DFT results

crystal	space group	system	functional	surface energy σ [J m⁻²]
SrPtGa3	I4mm	(100) surface, 6.5 Å film	DFT (r2SCAN)	0.97